MEAM (force field) gives the (100) facet of Cu2Co (C2/m) (12.2 Å thick) a surface energy of 1.49 J/m².

GGA-PBEsol gives the (100) surface of InCu3O2 (P2) (4.5 Å film) a surface energy of 0.63 J/m².

RPBE predicts that the (11-20) surface of Ga2NP (P3m1) (7.1 Å film) (remark: doubtful: it includes the strain energy of another functional's geometry) has a surface energy of 0.22 J/m².

MACE-MPA-0 (machine-learned potential) predicts that the (111) facet of NiAs2 (Fm-3m) (13.4 Å thick) has a surface energy of 0.34 J/m².

rVV10 predicts that the (11-20) facet of WC-type NbN (4.4 Å thick) (remark: doubtful: it includes the strain energy of another functional's geometry) has a surface energy of 3.17 J/m².

PET-OMAD-S (machine-learned potential) gives the (100) facet of CaN2 (I4/mmm) (5.4 Å thick) a surface energy of 0.61 J/m².

PET-MAD-S 1.6 (machine-learned potential) gives the (11-20) facet of Be2HgCdS4 (P3m1) (3.7 Å thick) a surface energy of 0.15 J/m².

optB88-vdW gives the (11-20) facet of MgPbSSe (R3m) (6.0 Å thick) (remark: doubtful: it includes the strain energy of another functional's geometry) a surface energy of 0.71 J/m².

GGA-PBE gives the (0001) facet of SnO2 (P3_221) (12.5 Å thick) (remark: doubtful: it includes the strain energy of another functional's geometry) a surface energy of 0.66 J/m².

GGA-PBE predicts that the (11-20) facet of Mg2SrN2 (P-3m1) (7.3 Å thick) has a surface energy of 1.29 J/m².

GGA-PBEsol gives the (0001) facet of Mo3KTe3 (P6_3/m) (9.1 Å thick) a surface energy of 0.85 J/m².

PET-OMAD-S (machine-learned potential) predicts that the (100) facet of MoPt2-type Ni2V (6.3 Å thick) has a surface energy of 2.92 J/m².

r²SCAN gives the (100) facet of Os2LaSi2 (I4/mmm) (6.3 Å thick) a surface energy of 2.31 J/m².

r²SCAN gives the (11-20) surface of Al2NP (R-3m) (7.8 Å film) (remark: doubtful: it includes the strain energy of another functional's geometry) a surface energy of 0.77 J/m².

LDA predicts that the (100) facet of Ti2SiGe3 (C2) (4.3 Å thick) has a surface energy of 1.55 J/m².

PET-OMat-S (machine-learned potential) predicts that the (100) facet of FeB-type TiSi (Pnma) (16.3 Å thick) has a surface energy of 2.27 J/m².

GGA-PBE predicts that the (11-20) facet of MoTiN2 (P-6m2) (5.7 Å thick) (remark: doubtful: it includes the strain energy of another functional's geometry) has a surface energy of 2.68 J/m².

LDA gives the (001) surface of rock-salt MgSe (Fm-3m) (16.3 Å film) (remark: doubtful: it includes the strain energy of another functional's geometry) a surface energy of 0.50 J/m².

rigid-ion Morse (force field) predicts that the (001) facet of TiO2 (Pnma) (13.5 Å thick) (remark: doubtful) has a surface energy of 0.76 J/m². Experiment gives TiO2 (rutile, P42/mnm) a mean surface energy of 2.2 J/m² (anhydrous surface).

GGA-PBE gives the (10-10) facet of Al3InSc2N6 (P31m) (14.8 Å thick) (remark: doubtful: it includes the strain energy of another functional's geometry) a surface energy of 1.28 J/m².

MACE-MPA-0 (machine-learned potential) gives the (10-10) facet of Tl2As2TiS6 (P-3) (5.7 Å thick) a surface energy of 0.20 J/m².

GGA-PBEsol predicts that the (010) surface of MgCd3O4 (Amm2) (13.0 Å film) has a surface energy of 0.78 J/m².

GGA-PBE gives the (100) facet of RuTaN (P4/nmm) (7.6 Å thick) a surface energy of 2.49 J/m².

GGA-PBE predicts that the (11-20) facet of CuAuInSb (P3m1) (6.5 Å thick) has a surface energy of 0.66 J/m².